[GGA-PBEsol] Hg2SnBi5 (space group Cm): density of states within about 0.2 eV of the Fermi energy = 0.468 states/eV per atom
[GGA-PBEsol] Ti2Ir7 (space group Fmmm): mean atomic volume = 15 A^3/atom
[HSE] TlGaF6 (space group R-3), +1.5% (0001) biaxial strain: mean atomic volume = 15 A^3/atom
[mTASK] Nb4CO2N (space group P4/mmm): density of states within about 0.4 eV of the Fermi energy = 0.457 states/eV per atom
[MACE-MPA-0 (machine-learned potential)] RuCo6Ni2 (space group Immm): G_Hill = 116.2 GPa, polycrystalline Young's modulus (Hill) = 294.8 GPa, νH = 0.269, longitudinal acoustic velocity (polycrystalline average) = 6.302 km s⁻¹, polycrystalline shear wave velocity = 3.544 km s⁻¹, Debye temperature derived from elastic moduli = 521.5 K
[HISS] CuMn3Ag2 (space group Pm): net spin moment = 0.7 μB/atom
[GGA-PBEsol] Cr3NiN (space group P-4m2): ρ = 7.378 g/cm3, mean nearest-neighbour distance = 2.000 Å, a-axis lattice constant = 3.712 Å, unit cell dimension c = 3.736 Å, ⟨dNN⟩ (Ni site, 12-fold coordination) = 2.631 Å
[HSE] Ag2ZnGeSe2Te2 (space group C2), lattice fixed to that of Ag2ZnSiSe2Te2: calculated band gap = 0.6 eV
[r²SCAN] K3MnCl5 (space group I4/mcm) (remark: doubtful): mh* (harmonic average over directions) = 2.979 mₑ
[r²SCAN] Zr2TiBi (space group Cmcm) (remark: doubtful: it relaxed to a cell whose proportions differ from the given one's by over 8%): mean atomic volume = 23 A^3/atom
[LDA+U] VNbO4 (space group P-421m): largest local spin magnetic moment μ_spin = 1.820 μ_B
[PBEsol+DMFT] Zr2IrCo (space group R-3m): maximum PM-phase persistent d-shell moment = 0.707 μ_B, maximum short-time (τ = 0) d-shell moment = 1.523 μ_B, m*/m_band = 1.689